First-principles data

compound & symmetry & functional & result \\
\hline
CaLa2Pd4As4 & Pmmm & r²SCAN & N(EF) 0.22 per eV per atom \\
Hf6CO & C2/m & r²SCAN & average QTAIM atomic volume of Hf 19.4 Å^3; average QTAIM atomic volume of C 14.8 Å^3; average QTAIM atomic volume of O 10.2 Å^3 \\